Crystal  Symmetry  Functional  Long-wavelength birefringence  Double refraction for 589 nm light  Direct absorption onset at α = 1 μm⁻¹ [eV]
Rb₂BiMg₃F₁₂  R3̄m  r²SCAN shifted to the HSE06 gap  0.002  0.033  1.59